1. CaHCl in P63/mmc: PET-OMAD-S (machine-learned potential) (remark: without LO-TO splitting) top zone-centre optical mode 1125 cm-1
2. Li3Ag in Fm-3m: GGA-PBE volume per atom 17 Å3/atom
3. Ta2Nb2ZrWN6 in P-6, no. 174: PET-OMat-S (machine-learned potential) lowest zone-center optical phonon frequency (negative if imaginary) 156.5 cm-1
4. Ba4ScSbTa2O12 in P4/mmm, no. 123, +1% uniaxial strain along [110]: GGA-PBEsol cell parameter a 5.860 angstrom, c 8.351 angstrom, crystallographic density Dx 7.353 g/cm3, nearest-neighbor distance averaged over all atoms 2.180 angstrom, minimum first-shell coordination distance d_min of Sc 2.005 angstrom, d_max from Sc to its first coordination shell 2.219 angstrom